{"formula": "rhombohedral Sb(0001)/L12 ScRh₃(100) interface, lattice match 4", "xc": "r2SCAN+rVV10", "work of separation [J/m²]": 2.77, "shortest distance across [Å]": 2.49, "contact potential [eV]": -0.476}
{"formula": "ScCu₂Zn₄", "sg": "I4/mmm", "xc": "r²SCAN", "bulk modulus [GPa]": 112}
{"formula": "RuAl on AlGaAs2(001)", "xc": "r2SCAN with HSE06 band edges", "remark": "this method failed a lab check: a barrier's change between two contacts on one III–V crystal; this method failed a lab check: a barrier's change between two nitrides or other such compounds on Si or Ge", "electron barrier [eV]": 1.08, "hole barrier [eV]": 0.659}
{"formula": "Fm-3m NaH(100) on Fd-3m Si(111), fit 3", "xc": "r2SCAN+rVV10", "shortest distance across [Å]": 1.54}
{"formula": "cubic CoSi₂(111)/cubic BaO(100)", "xc": "r2SCAN+rVV10 with HSE06 band edges", "remark": "this method failed a lab check: a barrier's change between two metals on one substrate", "electron barrier [eV]": 1.56, "hole barrier [eV]": 1.66}
{"formula": "Y₂TiSnO₇", "sg": "Imma", "xc": "r²SCAN", "density [g/cm³]": 5.63, "energy above competing phases [meV/atom]": 10, "cohesive energy [eV/atom]": 6.52}
{"formula": "tetragonal Ba₂HfS₄(001)/rhombohedral MgTiO₃(101̄4) stack", "xc": "r2SCAN+rVV10 with HSE06 band edges", "valence offset (film less substrate) [eV]": 2.66, "conduction offset (film less substrate) [eV]": -0.985}
{"formula": "ML InSe in contact with Ti(101̄0)", "xc": "r2SCAN+rVV10", "remark": "the sheet didn't stay whole", "unrelaxed work of separation [J/m²]": 5.01, "spacing [Å]": 1.32, "work function of the contact [eV]": 4.00, "change of vacuum level on adding the sheet [eV]": 1.04}
{"formula": "YF₃(010) (β-YF3 type) covered by Pd(001)", "xc": "r2SCAN+rVV10", "remark": "this method failed a lab check: a work of adhesion's change between two substrates", "work of separation [J/m²]": 0.520, "work of adhesion (at most twice the metal's surface energy) [J/m²]": 0.520, "contact angle [degrees]": 139}
{"formula": "1L-WTe₂/1L-WSSe", "xc": "r2SCAN+rVV10 with HSE06 band edges", "electron barrier from the lower sheet into the upper [eV]": -0.257}
{"formula": "HfNbAg", "sg": "P4/nmm", "xc": "r²SCAN", "density [g/cm³]": 11.17, "energy above competing phases [meV/atom]": -4, "cohesive energy [eV/atom]": 5.31, "states at Fermi level [per eV per atom]": 0.78}
{"formula": "orthorhombic Pd₃Te₂(010)/CsCl-type HoMg(110) interface", "xc": "r2SCAN+rVV10", "work of separation [J/m²]": 3.03, "shortest distance across [Å]": 2.63, "contact potential [eV]": 1.23}
{"formula": "Sr0.5Pb0.5TiO3/PbTiO3 on Sr0.5Pb0.5TiO3(001)", "xc": "a dielectric-dependent hybrid + spin-orbit coupling", "remark": "this method failed a lab check: barrier for electrons", "electron barrier from the first layer into the second [eV]": -0.0876}
{"formula": "bct In(001)/tetragonal TiAlN₂(110) [rock salt (100)] interface, lattice match 3", "xc": "r2SCAN+rVV10", "work of separation [J/m²]": 0.892, "shortest distance across [Å]": 2.83, "contact potential [eV]": 1.60}
{"formula": "cubic Fe₃O₄(110)/cubic InP(110) interface", "xc": "r2SCAN+rVV10", "remark": "this method failed a lab check: work of separation", "work of separation [J/m²]": 1.09}
{"formula": "Ti-terminated Ti₃AlC₂(0001) (312 MAX type) covered by Ag(001)", "xc": "r2SCAN+rVV10", "work of separation [J/m²]": 3.04, "work of adhesion (at most twice the metal's surface energy) [J/m²]": 2.59, "contact angle [degrees]": 0, "spacing [Å]": 2.32}